Calculated properties

Hf$_{4}$S$_{4}$SeTe$_{3}$ (P3m1), Br dopant on a S site (BrS) (site 2 of 4), 1 in 12 / DFT-LDA (remark: doubtful: it includes the strain energy of another functional's geometry) / substitutional energy: 0.1 eV
IrNiO$_{4}$ (I4$_{1}$md), (110) surface plane, 4.4 Å film / DFT (PBEsol) / nearest-neighbor distance averaged over all atoms: 1.873 angstrom / geometric slab thickness excluding atomic radii: 4.030 angstrom / shortest nearest-neighbor distance: 1.867 angstrom
SrIr2In2 (P4/nmm) / r2SCAN+rVV10 (remark: doubtful: it includes the strain energy of another functional's geometry) / enthalpy of formation: -0.3 eV/atom
HgSnS (P3m1), (11-20) surface plane, 7.9 Å film / DFT (PBEsol) / EA: 4.0 eV